Relaxed structures from a DFT study of W on Mo's site beside O on S's site in free-standing monolayer 2H-MoS2

They can include metastable forms and reference structures, such as a clean host or a free molecule. Learned potentials proposed many of the starting structures, and made any amorphous part.

A slab (Mo35OS71W, charge +1, net moment 1 μB), relaxed in HSE06:
108
Lattice="18.902 0 0 -9.451 16.3696 0 0 0 19" pbc="T T F"
S -0.001 1.823 7.847
S 3.158 1.835 7.998
S 6.304 1.824 8.042
S 12.599 1.824 8.045
S 15.744 1.835 8.001
S -1.586 4.542 8.003
S 1.586 4.542 8.001
S 4.735 4.555 8.037
S 14.168 4.554 8.04
S -3.154 7.273 8.043
S 0 7.282 8.026
S 3.154 7.274 8.042
S -1.575 10.004 8.045
S 1.576 10.005 8.045
S -6.3 12.727 8.041
S -3.148 12.73 8.045
S 0.001 12.733 8.047
S 3.15 12.73 8.046
S 6.301 12.728 8.042
S 9.451 12.72 8.038
S -7.886 15.454 8.001
S -4.717 15.46 8.025
S -1.57 15.461 8.045
S 1.572 15.462 8.047
S 4.717 15.46 8.027
S 7.885 15.454 8.002
S 9.452 1.823 8.054
S 7.88 4.549 8.055
S 11.024 4.549 8.057
S 6.303 7.276 8.053
S 9.452 7.274 8.06
S 12.6 7.275 8.055
S -4.726 10.001 8.051
S 4.727 10.002 8.051
S 7.876 9.998 8.053
S 11.026 9.998 8.053
Mo 3.139 0.014 9.546
Mo 15.764 0.014 9.549
W 0 0.084 9.5
Mo -1.521 2.691 9.496
Mo 1.522 2.691 9.494
Mo 0 5.441 9.55
Mo 6.298 0.002 9.584
Mo 9.451 0.003 9.597
Mo 12.605 0.001 9.587
Mo 4.711 2.735 9.574
Mo 7.871 2.728 9.599
Mo 11.032 2.728 9.601
Mo 14.191 2.735 9.578
Mo -3.14 5.44 9.577
Mo 3.141 5.44 9.575
Mo 6.3 5.455 9.598
Mo 9.451 5.458 9.607
Mo 12.603 5.455 9.6
Mo -4.722 8.183 9.598
Mo -1.574 8.177 9.585
Mo 1.575 8.177 9.584
Mo 4.723 8.182 9.597
Mo 7.873 8.183 9.604
Mo 11.03 8.183 9.605
Mo -3.148 10.911 9.594
Mo 0 10.913 9.593
Mo 3.149 10.911 9.594
Mo 6.304 10.915 9.596
Mo 9.451 10.918 9.596
Mo 12.598 10.915 9.596
Mo -7.879 13.647 9.573
Mo -1.577 13.642 9.592
Mo 1.578 13.642 9.594
Mo 7.88 13.647 9.575
Mo -4.73 13.65 9.582
Mo 4.731 13.65 9.584
O 0 1.798 10.549
S 3.086 1.826 11.086
S 6.279 1.819 11.131
S 9.451 1.819 11.146
S 12.623 1.819 11.134
S 15.817 1.826 11.089
S -1.542 4.483 11.087
S 1.543 4.482 11.086
S 4.71 4.54 11.13
S 7.871 4.545 11.15
S 14.193 4.54 11.133
S 0.001 7.248 11.118
S -3.139 7.257 11.133
S 3.14 7.256 11.131
S 6.294 7.272 11.148
S 12.608 7.273 11.149
S -4.723 10.005 11.142
S -1.573 9.996 11.137
S 1.574 9.995 11.137
S 4.724 10.004 11.142
S 7.876 10.008 11.146
S 11.027 10.008 11.146
S -6.308 12.749 11.129
S -3.156 12.737 11.135
S 0 12.732 11.14
S 3.157 12.736 11.137
S 6.309 12.748 11.13
S 9.452 12.748 11.128
S -7.912 15.52 11.085
S -4.748 15.477 11.116
S -1.582 15.463 11.138
S 1.581 15.463 11.139
S 4.748 15.476 11.119
S 7.914 15.519 11.086
S 11.031 4.545 11.151
S 9.451 7.277 11.153
